DFT results

Compound	Case	Method	Remark	Result
α-cristobalite SiO$_{2}$(101) with a single-silanol density of 4.9 nm⁻²	band of the wag of CH2 bonded to C and Ru (mixed with the bend of OH bonded to Si; the lower in wavenumber of 2 such; one mode per cell) at the reacting site after the step O-H* + Ru(EtCp)(dmpd) → O-Ru(dmpd)* + EtCpH (dmpd = 2,4-dimethylpentadienyl), simulation cell of 1.6 nm²	PBEsol	not checked against measurements; the product may have lower forms; rough, from few k-points	I$_{IR}$ per cell (in-plane, x + y) 19 km/mol
otherwise H-covered Ge(110)	band of the Ge-H stretch of GeH bonded to three Ge (2 modes per cell) beside the reacting site before the step Si2H6(g) → Si2H5* + H* (at two bonded surface atoms (bare Ge and bare Ge)), 1.4 nm² cell	r2SCAN+rVV10	not checked against measurements	IR band intensity per simulation cell (electric field along the surface normal) 36 km/mol
a-InGaZnO$_{4}$ terminated by OH at an areal density of 6.9 nm⁻²	band of the Si-H stretch of SiH2 bonded to two O (the higher in wavenumber of 2 such; one mode per cell) at the reacting site after the step O-H* + O-SiH3* → (O)2SiH2* + H2 (earlier: SiH3(NiPr2) binds at O-H and loses NiPr2 as HNiPr2), simulation cell of 1.2 nm²	PBEsol	not checked against measurements; one small patch, and a learned potential made the glass; the product may have lower forms; rough, from few k-points	I$_{IR}$ per cell (in-plane, x + y) 4.1 km/mol
bare Ru(0001)	band of the C-O stretch of CO bonded to W (mixed with the C-O stretch of CO bonded to Ru; the lower in wavenumber of 2 such; one mode per cell) at the reacting site after the step W(CO)5* → W(CO)4* + CO* (earlier: W(CO)6 dissociates at its bond to CO), 1.0 nm² cell	PBEsol	not checked against measurements; the product may have lower forms	IR band intensity per simulation cell (electric field along the surface normal) 55 km/mol